Computed values

Nb(110) (clean surface), ordered monolayer of the thiol C8H18S (R-SH → RS* + ½ H2, R = octyl), packing density 4.34 molecules/nm², 1 per supercell by rev-vdW-DF2 (remark: this kind of calculation missed its lab check; such tilts were far too large) → tilt angle of the tails relative to the surface normal 38 °
bare GaN(10-10), ordered monolayer of the sulfonic acid C8H18O3S (R-SO3H → RSO3* + H*, R = octyl, H* on a surface anion), 3.04 molecules per nm², 1 per cell by rev-vdW-DF2 (remark: this kind of calculation missed its lab check; such tilts were far too large) → tilt angle of the tails relative to the surface normal 53 °
bare monoclinic ZrO2(-111), ordered monolayer of the thiol C11H22S (R-SH → RS* + H*, R = undec-10-enyl, H* on a surface anion), 2.25 molecules per nm², 1 per cell by rev-vdW-DF2 (remark: this kind of calculation missed its lab check; such tilts were far too large) → tilt angle of the tails relative to the surface normal 68 °
Cu(100) (clean surface), ordered monolayer of the alcohol C10H5F17O (R-OH → RO* + ½ H2, R = 1H,1H,2H,2H-perfluorodecyl), packing density 2.25 molecules/nm², 1 per supercell by rev-vdW-DF2 (remark: this kind of calculation missed its lab check; such tilts were far too large) → tilt angle of the tails relative to the surface normal 59 °